First-principles data

At the rev-vdW-DF2 on r2SCAN+rVV10 geometries level, the reaction Si-O + HCl → Si-Cl + H-O of one molecule with one Si-O bond in Si₂₇C₁₈O₄₅H₅₄ model of porous organosilicate glass (SiCOH) with two methyls for every three silicon atoms (one bond chosen as representative, 1.62 Å long, coordination 3 O + 1 C at the attacked Si and 2 Si at the leaving O, angle at that O 150°) (remark: barely checked against measurements; the glass is a bond-switching model; probably about 0.2 eV too low, to judge by coupled cluster on molecules) shows a barrier height ΔE‡ relative to the infinitely separated molecule and glass of 1.08 eV and a barrier to reaction from the molecule's energetically most favourable state beside the bond of 1.49 eV.